First-principles data

We ran r2SCAN on In2SiF6 in P63mc and found that its VB1–VB2 splitting is 0.00 eV.

We ran r2SCAN on SrTaIr2Al in I-4m2 and found that its atomic volume is 20.1 A^3/atom.

When CuCd2InSe4 in Cm is calculated with r²SCAN+rVV10, the mean Bader atomic volume of copper is 16.0 Å³, the mean Bader atomic volume of cadmium is 21.7 Å³, the mean Bader atomic volume of indium is 21.6 Å³ and the mean Bader atomic volume of selenium is 32.2 Å³.

We ran r2SCAN on Cu2RuO5 in P4mm and found that its mean atomic spin moment of copper including its induced spin density is 0.67 Bohr magnetons.

We ran r²SCAN+rVV10 on Ca2Mg2Bi3 in C2/m and found that its VB1–VB2 splitting is 0.03 eV.

When ScNpO4 in Cmmm is calculated with r²SCAN shifted to the HSE06 gap, the refractive index extrapolated to infinite wavelength is 2.16, the high-frequency dielectric constant ε_∞ is 4.66, the refractive index n (λ = 589 nm) is 2.25, the Δn(λ → ∞) is 0.327, the birefringence (λ = 589 nm) is 0.443 and the Abbe number is 15.

When MoI3 in P63/mcm is calculated with r²SCAN+U+rVV10, the hull distance is 26 meV atom⁻¹, the ρ is 5.27 g/cm^3 and the ΔH_f (incl. SOC) is -0.450 eV atom⁻¹. As measured, MoI3 (phase not stated) has a formation enthalpy of -113 kJ/mol.

When Zr4O5N2 in P1 is calculated with r²SCAN shifted to the HSE06 gap, the RI at 589 nm (36° from the c axis) is 2.40, the real part of the refractive index at 589 nm with the electric field 43° off the b axis is 2.43 and the real part of the refractive index at 589 nm with the electric field 52° off the b axis is 2.43.